Relaxed structures from a DFT study of Cd on Si's site at the 90° Shockley partial in Si (Fd-3m)

They can include metastable forms and reference structures, such as a clean host or a free molecule. Learned potentials proposed many of the starting structures, and made any amorphous part.

The defect in the dipole's cell (CdSi575, charge -2), relaxed in r2SCAN:
576
Lattice="18.8602 -18.9094 0.0129 21.0645 18.9094 -0.0214 0 0 15.3992" pbc="T T T"
Si 19.644 -16.149 0.019
Si 21.831 -15.348 0.019
Si 15.074 -12.996 0.013
Si 21.739 -12.99 0.013
Si 17.293 -12.2 0.016
Si 23.924 -12.161 0.012
Si 10.547 -9.872 0.012
Si 17.265 -9.836 0.012
Si 23.9 -9.82 0.008
Si 19.489 -9.051 0.011
Si 19.522 -6.691 0.011
Si 26.128 -6.7 0
Si 8.257 -5.883 0.01
Si 15.068 -5.899 0.005
Si 21.749 -5.9 0.007
Si 28.34 -5.932 0.023
Si 28.382 -3.589 0.029
Si 15.166 -3.532 0.004
Si 21.856 -3.541 0.007
Si 3.678 -2.755 0.021
Si 17.439 -2.758 0.005
Si 24.091 -2.749 -0.002
Si 17.735 -0.409 0.014
Si 1.081 0.397 0.032
Si 19.971 0.395 -0.005
Si 20.24 2.746 0.015
Si 34.063 2.714 0.029
Si 7.342 2.791 0
Si 13.742 2.893 0.016
Si 29.375 3.409 0.041
Si 22.482 3.539 0.015
Si 36.26 3.549 0.024
Si 15.951 3.602 0.006
Si 29.363 5.815 -0.005
Si 16.017 5.937 0.008
Si 22.621 5.899 0.002
Si 31.608 6.635 -0.009
Si 18.228 6.708 0.002
Si 24.873 6.668 -0.009
Si 24.895 9.04 0.002
Si 11.645 9.063 -0.01
Si 18.25 9.054 0.005
Si 13.85 9.826 0.024
Si 20.458 9.846 -0.002
Si 27.122 9.853 0.023
Si 20.422 12.203 -0.003
Si 27.094 12.219 0.011
Si 16.023 12.935 -0.007
Si 22.631 12.993 -0.005
Si 22.535 15.353 -0.006
Si 18.106 16.132 -0.006
Si 3.346 -0.397 0.082
Si 7.629 0.428 0.071
Si 13.826 12.159 0.057
Si 30.599 -2.877 0.171
Si 13.346 0.611 0.262
Si 31.147 -0.646 0.691
Si 11.132 0.616 1.254
Si 33.35 -0.614 1.68
Si 11.717 -3.428 1.805
Si 10.575 2.867 1.758
Si 18.427 -12.986 1.939
Si 25.026 -12.958 1.922
Si 13.896 -12.26 1.937
Si 20.633 -12.196 1.937
Si 13.892 -9.866 1.928
Si 20.601 -9.84 1.933
Si 27.189 -9.819 1.906
Si 16.132 -9.064 1.939
Si 29.406 -9.095 1.926
Si 9.43 -9.047 1.939
Si 22.808 -9.04 1.934
Si 29.402 -6.776 1.933
Si 16.167 -6.688 1.94
Si 22.837 -6.69 1.931
Si 9.432 -6.642 1.929
Si 18.414 -5.908 1.937
Si 25.052 -5.906 1.925
Si 11.684 -5.828 1.868
Si 25.143 -3.554 1.926
Si 18.52 -3.544 1.939
Si 33.753 -2.906 1.937
Si 20.771 -2.751 1.929
Si 14.054 -2.703 1.908
Si 21.048 -0.399 1.912
Si 27.616 -0.424 1.875
Si 23.321 0.39 1.859
Si 37.715 0.402 1.923
Si 23.624 2.741 1.912
Si 4.082 2.762 1.932
Si 16.956 2.754 1.94
Si 32.737 3.378 1.927
Si 19.18 3.544 1.939
Si 25.927 3.482 1.897
Si 6.231 3.609 1.903
Si 12.708 3.73 1.919
Si 32.72 5.795 1.916
Si 19.298 5.9 1.929
Si 25.994 5.861 1.912
Si 12.735 6.037 1.93
Si 28.26 6.618 1.941
Si 14.95 6.737 1.932
Si 21.525 6.695 1.926
Si 8.344 6.768 1.861
Si 28.264 9.023 1.932
Si 14.955 9.063 1.943
Si 21.556 9.055 1.927
Si 17.155 9.844 1.93
Si 23.782 9.841 1.924
Si 17.118 12.186 1.931
Si 23.754 12.208 1.924
Si 19.31 12.987 1.924
Si 25.974 13.02 1.933
Si 19.211 15.338 1.919
Si 21.397 16.142 1.919
Si 21.084 18.502 1.931
Si 16.35 -16.144 1.954
Si 18.543 -15.342 1.952
Si 31.599 -6.022 2.027
Si 4.828 -3.527 1.954
Si 27.36 -2.781 1.956
Si 7.055 -2.705 1.956
Si 14.526 -0.375 2.01
Si 4.479 0.415 2.001
Si 16.742 0.399 1.961
Si 30.377 2.651 2.04
Si 31.58 -3.701 2.1
Si 6.792 -0.339 2.107
Si 29.815 0.339 2.327
Si 11.229 -0.344 3.461
Si 34.255 0.334 3.693
Si 9.468 3.684 3.694
Si 26.092 -9.067 3.839
Si 12.774 -9.037 3.846
Si 26.096 -6.74 3.849
Si 12.79 -6.636 3.824
Si 24.079 -2.757 3.847
Si 10.655 -2.651 3.753
Si 24.299 -0.401 3.821
Si 36.567 -0.416 3.793
Si 26.52 0.369 3.773
Si 33.989 2.705 3.83
Si 13.675 2.781 3.827
Si 22.528 3.535 3.841
Si 36.217 3.528 3.838
Si 22.633 5.901 3.845
Si 9.451 6.008 3.764
Si 24.884 6.675 3.84
Si 24.912 9.053 3.843
Si 20.412 12.193 3.85
Si 27.143 12.25 3.845
Si 22.619 12.984 3.847
Si 22.518 15.341 3.843
Si 18.108 16.145 3.843
Si 19.668 -16.142 3.871
Si 21.848 -15.34 3.871
Si 15.065 -13.014 3.858
Si 21.739 -12.99 3.862
Si 17.289 -12.215 3.861
Si 23.929 -12.192 3.857
Si 10.544 -9.878 3.861
Si 17.263 -9.85 3.858
Si 23.894 -9.849 3.855
Si 19.488 -9.06 3.858
Si 19.523 -6.7 3.856
Si 28.31 -6.037 3.854
Si 15.052 -5.873 3.863
Si 21.747 -5.904 3.855
Si 8.32 -5.807 3.863
Si 28.331 -3.73 3.863
Si 34.818 -3.616 3.889
Si 15.127 -3.495 3.869
Si 21.852 -3.548 3.851
Si 8.307 -3.391 3.854
Si 3.651 -2.757 3.866
Si 17.42 -2.745 3.865
Si 3.334 -0.4 3.873
Si 17.722 -0.395 3.92
Si 1.105 0.407 3.85
Si 13.425 0.424 3.9
Si 19.995 0.394 3.87
Si 20.272 2.747 3.853
Si 26.987 2.7 3.872
Si 7.296 2.893 3.857
Si 15.888 3.553 3.856
Si 29.353 5.815 3.909
Si 15.992 5.905 3.858
Si 31.608 6.625 3.852
Si 18.208 6.687 3.852
Si 11.643 6.773 3.852
Si 18.237 9.037 3.852
Si 11.64 9.092 3.859
Si 13.861 9.807 3.878
Si 20.445 9.837 3.851
Si 27.153 9.855 3.851
Si 13.847 12.125 3.912
Si 16.022 12.952 3.866
Si 30.467 -2.872 4.029
Si 29.332 3.413 3.98
Si 7.702 0.603 4.123
Si 29.909 -0.618 4.535
Si 9.905 0.607 5.124
Si 27.693 -0.613 5.528
Si 10.443 2.851 5.628
Si 11.707 -3.438 5.737
Si 33.406 -0.429 5.726
Si 37.7 0.395 5.712
Si 8.358 6.749 5.714
Si 21.103 18.51 5.746
Si 16.322 -16.152 5.78
Si 18.525 -15.355 5.787
Si 18.417 -12.996 5.79
Si 25.025 -12.943 5.796
Si 13.938 -12.212 5.784
Si 20.624 -12.206 5.788
Si 20.59 -9.851 5.785
Si 13.913 -9.835 5.77
Si 27.196 -9.828 5.759
Si 9.428 -9.053 5.79
Si 16.149 -9.05 5.781
Si 22.797 -9.058 5.779
Si 29.401 -9.064 5.794
Si 9.431 -6.651 5.785
Si 16.18 -6.683 5.777
Si 22.82 -6.712 5.781
Si 29.398 -6.743 5.803
Si 31.605 -6.01 5.84
Si 18.425 -5.906 5.78
Si 25.03 -5.941 5.775
Si 11.678 -5.836 5.762
Si 25.092 -3.606 5.778
Si 4.814 -3.546 5.778
Si 18.533 -3.548 5.778
Si 27.302 -2.896 5.771
Si 20.784 -2.751 5.778
Si 33.7 -2.793 5.789
Si 7.025 -2.708 5.771
Si 14.014 -2.698 5.816
Si 21.066 -0.401 5.788
Si 4.319 0.41 5.825
Si 16.583 0.405 5.842
Si 23.307 0.402 5.771
Si 16.943 2.748 5.778
Si 4.086 2.774 5.786
Si 23.601 2.753 5.78
Si 19.175 3.537 5.766
Si 25.883 3.519 5.787
Si 32.863 3.499 5.79
Si 6.241 3.632 5.802
Si 12.654 3.584 5.755
Si 12.703 5.929 5.762
Si 19.296 5.896 5.774
Si 25.977 5.888 5.78
Si 32.781 5.875 5.777
Si 14.916 6.693 5.786
Si 21.526 6.686 5.77
Si 28.236 6.658 5.813
Si 14.938 9.032 5.802
Si 21.556 9.047 5.771
Si 28.254 9.046 5.786
Si 17.146 9.814 5.779
Si 23.783 9.83 5.771
Si 17.121 12.156 5.777
Si 23.75 12.196 5.768
Si 19.305 12.987 5.774
Si 25.968 13.002 5.764
Si 19.214 15.344 5.77
Si 21.402 16.146 5.769
Si 31.579 -3.691 5.896
Si 6.526 -0.373 5.884
Si 14.261 -0.336 5.944
Si 30.629 2.679 5.876
Si 31.22 0.371 6.189
Si 9.813 -0.373 7.309
Si 26.781 0.333 7.55
Si 10.407 -2.681 7.595
Si 24.456 -0.409 7.642
Si 34.514 0.375 7.611
Si 9.465 3.677 7.588
Si 9.443 5.999 7.641
Si 19.645 -16.148 7.719
Si 21.832 -15.347 7.72
Si 15.075 -12.995 7.715
Si 21.739 -12.99 7.714
Si 17.294 -12.201 7.716
Si 23.924 -12.161 7.712
Si 10.546 -9.872 7.717
Si 17.265 -9.836 7.712
Si 23.901 -9.82 7.708
Si 12.782 -9.057 7.698
Si 19.489 -9.051 7.71
Si 26.108 -9.038 7.685
Si 12.812 -6.671 7.674
Si 19.522 -6.691 7.71
Si 26.129 -6.699 7.699
Si 8.258 -5.883 7.708
Si 15.067 -5.899 7.704
Si 21.749 -5.9 7.707
Si 28.34 -5.929 7.723
Si 28.389 -3.585 7.734
Si 34.802 -3.631 7.691
Si 8.184 -3.511 7.697
Si 15.165 -3.533 7.702
Si 21.856 -3.542 7.708
Si 3.678 -2.756 7.72
Si 17.438 -2.759 7.702
Si 24.091 -2.751 7.701
Si 17.733 -0.409 7.708
Si 36.72 -0.411 7.668
Si 1.082 0.397 7.733
Si 19.969 0.394 7.689
Si 20.238 2.746 7.693
Si 27.031 2.694 7.681
Si 34.056 2.716 7.71
Si 7.342 2.791 7.703
Si 13.742 2.893 7.715
Si 29.36 3.41 7.74
Si 22.478 3.54 7.689
Si 36.253 3.55 7.689
Si 15.951 3.602 7.705
Si 29.358 5.817 7.73
Si 16.017 5.937 7.709
Si 22.619 5.899 7.699
Si 31.606 6.634 7.703
Si 11.647 6.742 7.683
Si 18.228 6.707 7.702
Si 24.87 6.669 7.712
Si 24.894 9.04 7.7
Si 11.645 9.064 7.691
Si 18.25 9.053 7.705
Si 13.85 9.827 7.726
Si 20.458 9.847 7.698
Si 27.122 9.849 7.703
Si 20.422 12.203 7.698
Si 27.096 12.217 7.692
Si 16.02 12.943 7.691
Si 22.631 12.993 7.695
Si 22.535 15.353 7.694
Si 18.101 16.135 7.692
Si 3.347 -0.397 7.782
Si 7.63 0.428 7.772
Si 13.825 12.16 7.761
Si 30.606 -2.861 7.851
Si 13.347 0.611 7.962
Si 31.114 -0.615 8.375
Si 11.134 0.616 8.954
Si 33.324 -0.598 9.369
Si 11.719 -3.425 9.504
Si 10.579 2.867 9.459
Si 16.327 -16.144 9.643
Si 18.527 -15.346 9.645
Si 18.423 -12.989 9.639
Si 25.026 -12.958 9.623
Si 13.887 -12.261 9.637
Si 20.63 -12.198 9.637
Si 13.893 -9.865 9.63
Si 20.599 -9.842 9.633
Si 27.189 -9.817 9.607
Si 16.131 -9.064 9.637
Si 29.406 -9.092 9.626
Si 9.43 -9.042 9.643
Si 22.807 -9.041 9.633
Si 29.402 -6.772 9.634
Si 16.166 -6.687 9.64
Si 22.837 -6.692 9.631
Si 9.435 -6.639 9.628
Si 18.412 -5.909 9.636
Si 25.052 -5.906 9.624
Si 11.686 -5.823 9.568
Si 25.147 -3.555 9.628
Si 4.831 -3.534 9.649
Si 18.516 -3.545 9.637
Si 33.742 -2.888 9.632
Si 20.765 -2.754 9.628
Si 14.056 -2.701 9.607
Si 21.039 -0.401 9.607
Si 27.619 -0.413 9.602
Si 23.305 0.388 9.559
Si 37.705 0.402 9.62
Si 23.587 2.744 9.59
Si 4.079 2.762 9.634
Si 16.964 2.754 9.635
Si 32.748 3.365 9.6
Si 19.189 3.543 9.631
Si 25.864 3.469 9.614
Si 6.229 3.609 9.605
Si 12.712 3.73 9.621
Si 32.713 5.789 9.627
Si 19.3 5.899 9.627
Si 26.001 5.853 9.623
Si 12.736 6.037 9.63
Si 14.951 6.738 9.634
Si 21.525 6.693 9.626
Si 8.343 6.77 9.562
Si 28.255 9.045 9.614
Si 14.955 9.065 9.646
Si 21.558 9.054 9.626
Si 17.155 9.846 9.629
Si 23.784 9.842 9.625
Si 17.117 12.189 9.628
Si 23.755 12.208 9.623
Si 19.309 12.988 9.623
Si 25.978 13.01 9.626
Si 19.208 15.339 9.617
Si 21.394 16.143 9.617
Si 21.077 18.502 9.628
Si 31.593 -6.003 9.723
Si 27.364 -2.772 9.659
Si 7.056 -2.707 9.656
Si 14.529 -0.374 9.707
Si 4.479 0.415 9.702
Si 16.746 0.399 9.659
Si 30.462 2.642 9.652
Si 28.257 6.663 9.663
Si 31.568 -3.679 9.798
Si 6.792 -0.34 9.807
Si 29.82 0.384 10.025
Si 11.232 -0.343 11.162
Si 34.24 0.336 11.391
Si 9.469 3.684 11.394
Si 26.091 -9.065 11.538
Si 12.785 -9.012 11.545
Si 26.097 -6.737 11.549
Si 12.802 -6.619 11.523
Si 21.832 -3.57 11.55
Si 24.05 -2.788 11.545
Si 10.657 -2.65 11.453
Si 24.255 -0.45 11.516
Si 36.555 -0.416 11.489
Si 26.439 0.339 11.47
Si 1.101 0.405 11.548
Si 33.974 2.705 11.534
Si 13.684 2.781 11.527
Si 22.52 3.534 11.542
Si 36.2 3.523 11.536
Si 22.634 5.899 11.545
Si 9.452 6.009 11.463
Si 24.884 6.675 11.54
Si 31.597 6.665 11.549
Si 18.239 9.036 11.55
Si 24.915 9.053 11.543
Si 20.413 12.192 11.548
Si 27.143 12.25 11.546
Si 22.621 12.983 11.546
Si 22.517 15.341 11.542
Si 18.105 16.147 11.54
Si 19.651 -16.145 11.569
Si 21.835 -15.341 11.57
Si 15.058 -13.018 11.557
Si 21.736 -12.991 11.562
Si 17.281 -12.22 11.561
Si 23.927 -12.192 11.557
Si 10.57 -9.857 11.56
Si 17.258 -9.855 11.558
Si 23.893 -9.849 11.555
Si 19.482 -9.068 11.557
Si 19.514 -6.71 11.556
Si 28.311 -6.03 11.554
Si 15.059 -5.862 11.562
Si 21.735 -5.918 11.554
Si 8.321 -5.806 11.563
Si 28.337 -3.721 11.564
Si 34.815 -3.613 11.58
Si 15.132 -3.488 11.569
Si 8.308 -3.391 11.554
Si 3.653 -2.765 11.565
Si 17.423 -2.74 11.565
Si 3.333 -0.405 11.571
Si 17.724 -0.392 11.62
Si 13.429 0.424 11.599
Si 19.994 0.396 11.57
Si 26.853 2.629 11.558
Si 20.27 2.748 11.553
Si 7.296 2.893 11.556
Si 15.899 3.552 11.556
Si 15.994 5.904 11.558
Si 29.358 5.913 11.601
Si 18.21 6.685 11.551
Si 11.644 6.774 11.551
Si 11.64 9.094 11.558
Si 13.858 9.817 11.578
Si 20.448 9.835 11.551
Si 27.155 9.859 11.553
Si 13.84 12.139 11.61
Si 16.02 12.955 11.562
Si 30.462 -2.836 11.728
Cd 29.274 3.383 11.75
Si 7.703 0.603 11.823
Si 29.917 -0.575 12.245
Si 9.907 0.607 12.823
Si 27.687 -0.595 13.205
Si 10.446 2.851 13.326
Si 11.709 -3.435 13.438
Si 33.424 -0.451 13.433
Si 37.693 0.394 13.409
Si 8.358 6.75 13.413
Si 21.099 18.51 13.444
Si 16.302 -16.154 13.487
Si 18.509 -15.358 13.491
Si 18.412 -12.999 13.489
Si 25.025 -12.943 13.495
Si 13.928 -12.215 13.481
Si 20.621 -12.208 13.488
Si 20.588 -9.853 13.485
Si 13.914 -9.835 13.467
Si 27.196 -9.827 13.459
Si 16.148 -9.051 13.481
Si 22.796 -9.059 13.479
Si 29.401 -9.062 13.493
Si 9.428 -9.049 13.485
Si 16.18 -6.683 13.477
Si 22.819 -6.713 13.48
Si 29.398 -6.74 13.501
Si 9.433 -6.649 13.486
Si 31.602 -5.994 13.542
Si 18.423 -5.907 13.48
Si 25.03 -5.94 13.475
Si 11.68 -5.831 13.462
Si 4.815 -3.551 13.48
Si 25.094 -3.605 13.475
Si 18.531 -3.548 13.479
Si 27.303 -2.88 13.467
Si 20.779 -2.753 13.478
Si 33.712 -2.806 13.493
Si 7.025 -2.709 13.47
Si 14.017 -2.695 13.517
Si 21.061 -0.403 13.491
Si 4.318 0.408 13.522
Si 16.587 0.406 13.544
Si 23.295 0.401 13.467
Si 16.952 2.748 13.483
Si 4.082 2.773 13.482
Si 23.572 2.757 13.499
Si 19.185 3.536 13.475
Si 25.835 3.505 13.463
Si 32.885 3.489 13.526
Si 6.237 3.631 13.5
Si 12.658 3.583 13.453
Si 12.704 5.929 13.461
Si 19.298 5.896 13.476
Si 25.991 5.878 13.467
Si 32.772 5.868 13.463
Si 14.917 6.694 13.483
Si 21.527 6.683 13.47
Si 28.239 6.701 13.489
Si 14.938 9.034 13.498
Si 21.558 9.045 13.472
Si 28.245 9.07 13.508
Si 17.146 9.814 13.476
Si 23.785 9.83 13.47
Si 17.121 12.156 13.473
Si 23.75 12.196 13.468
Si 19.306 12.986 13.472
Si 25.971 12.995 13.47
Si 19.213 15.344 13.467
Si 21.402 16.146 13.468
Si 31.576 -3.671 13.594
Si 6.526 -0.375 13.583
Si 14.265 -0.335 13.646
Si 30.725 2.611 13.67
Si 31.26 0.34 13.933
Si 9.812 -0.373 15.008
Si 26.779 0.34 15.228
Si 10.407 -2.681 15.295
Si 24.455 -0.406 15.333
Si 34.523 0.369 15.316
Si 27.041 2.701 15.338
Si 9.465 3.677 15.285
Si 9.443 5.999 15.34
Si 12.782 -9.057 15.394
Si 26.107 -9.038 15.385
Si 12.813 -6.671 15.373
Si 34.812 -3.642 15.392
Si 8.184 -3.511 15.398
Si 36.729 -0.413 15.372
Si 11.647 6.741 15.381
